{"formula": "wurtzite GaN", "sg": "P63mc", "case": "Ca on Ga's site next to S on N's site, charge +1, spin 1/2, about Cs symmetry, nucleus: Ga with 4 N at 1.92 to 1.95 Å, 1.95 Å from the atom with the most spin, mean of 2 alike", "xc": "DD-PBE0 on HSE06 geometries", "quadrupole coupling eQVzz/h of ⁶⁹Ga [MHz]": 18.7, "net spin on the atom (in its Voronoi cell) [electrons]": -0.007}